Simulation summary

Calculations on a Si atom (in Cl3Si; bonded to 3 Cl, and to N of the surface) of reacted SiCl4 (split into Cl3Si (on Ga and N) and Cl (on Ga)) on clean GaN(10-10) surface (surface coverage 1.01 nm⁻²) with r2SCAN on r2SCAN+rVV10 geometries (remark: other products may be lower) yield an initial-state Bader charge of Si (no core hole) of 2.91 e, a Bader charge of Si with the core hole (hole charge included) of 2.42 e and a Bader electrons gained by the adsorbate upon core-hole creation (overestimates the charge transfer) of 0.46. With r2SCAN on r2SCAN+rVV10 geometries, we obtain for a surface Si atom (bonded to 3 N, and to C of the adsorbate; 0.5 Å above the adsorbate-free surface's top heavy atom; one of 2 alike) beside reacted AlMe3 (split into CH3Al (on N) and 2 × CH3 (on Si)) on bare β-Si3N4(10-10) (coverage 0.76 per nm²) (remark: other products may be lower) an initial-state Bader charge of Si (no core hole) of 3.02 e, a Bader charge of Si with the core hole (hole charge included) of 2.73 e and a spread of the Si 2p3/2 initial-state shifts across like atoms (highest minus lowest) of 0.06 eV. Calculations on O at the C position paired with Sc at the Si position in 4H-silicon carbide (P6_3mc, hexagonal) (4H host, complex of charge +1 spanning the C site (4 Si atoms 1.88–1.90 Å away) and the Si site (4 C atoms 1.88–1.89 Å away)) with r²SCAN yield a 2-atom average of the Si net atomic charge (Bader) at 3.3 Å from the defect center of 2.74 e, a 2-atom average of the C net atomic charge (Bader) at 3.5 Å from the defect center of -2.74 e and a 2-atom average of the C net atomic charge (Bader) at 3.7 Å from the defect center of -2.74 e. Calculations on Si at the Hf position paired with Sr at the Hf position in monoclinic hafnium dioxide (P2_1/c, monoclinic) (charge -2, atom: Si with 4 O at 1.62 to 1.71 Å, part of the defect) with r²SCAN yield a ground-state partial charge on silicon from Bader analysis of 3.16 e. Calculations on a surface Si atom (bonded to 2 Si and Ge, and to O of the adsorbate; 0.7 Å below the adsorbate-free surface's top heavy atom) beside intact adsorbed EtOH on bare Si0.5Ge0.5(100), with buckled dimers (p(2×2)) (coverage 0.82 per nm²) with r2SCAN on r2SCAN+rVV10 geometries (remark: one random arrangement of the alloy) yield an initial-state Bader charge of Si (no core hole) of 0.26 e and a Bader charge of Si with the core hole (hole charge included) of -0.43 e. With r2SCAN on r2SCAN+rVV10 geometries, we obtain for a surface Si atom (bonded to 2 H and 2 Si; 0.2 Å above the adsorbate-free surface's top heavy atom) beside reacted ClF3 (split into Cl (on Si) and 3 × F (on Si)) on Si(110), with one H on each top Si atom (coverage 0.80 per nm²) (remark: other products may be lower) an initial-state Bader charge of Si (no core hole) of 1.33 e and a Bader charge of Si with the core hole (hole charge included) of 0.06 e. With r2SCAN on r2SCAN+rVV10 geometries, we obtain for a Si atom (in Cl3Si; bonded to 3 Cl, and to Ti of the surface) of the adsorbed product of the step Si2Cl6 → SiCl3* + SiCl3* (SiCl3 = trichlorosilyl) on clean rutile TiO2(110) surface (surface coverage 0.87 nm⁻²) (remark: the product may have lower forms) an initial-state Bader charge of Si (no core hole) of 1.75 e, a Bader charge of Si with the core hole (hole charge included) of 1.39 e and a Bader electrons gained by the adsorbate upon core-hole creation (overestimates the charge transfer) of 0.38. With r2SCAN on r2SCAN+rVV10 geometries, we obtain for a Si atom (in Cl3Si; bonded to 3 Cl, and to Zn of the surface) of the adsorbed product of the step SiCl3* → SiCl2* + Cl* (earlier: Si2Cl6 dissociates at its bond to SiCl3; SiCl3 = trichlorosilyl) on bare w-ZnO(10-10) (surface coverage 0.75 nm⁻²) (remark: the product may have lower forms) an initial-state Bader charge of Si (no core hole) of 1.91 e, a Bader charge of Si with the core hole (hole charge included) of 1.45 e and a Bader electrons gained by the adsorbate upon core-hole creation (overestimates the charge transfer) of 0.44.